DFT results

The Si(In)–V(In) complex in zincblende InP [F4̄3m] (charge -2, atom: P with 3 In at 2.52 to 2.53 Å, 2.2 Å from the defect) was studied in HSE06 ΔSCF on r2SCAN geometries (remark: such values missed their lab check, which had only other elements; one k-point can split like atoms by about 0.3 eV), where its P 2p core-level binding energy shift from the defect-free crystal equals -1.10 eV.

The V(Ga)–Hᵢ complex in cubic GaP (charge -2, atom: P with 3 Ga at 2.31 to 2.32 Å, 2.2 Å from the defect) was studied in HSE06 ΔSCF on r2SCAN geometries (remark: such values missed their lab check, which had only other elements; one k-point can split like atoms by about 0.3 eV), where its P 2p core-level binding energy shift from the defect-free crystal equals -1.40 eV.